- Ba₃HfSnPbO₉ (space group P3m1, No. 156): DFT (PBEsol) lowest zone-center optical phonon frequency (negative if imaginary) 22.33 1/cm, average high-frequency dielectric constant 5.152, directionally averaged long-wavelength refractive index 2.270, optical anisotropy Δn (ne − no) -0.009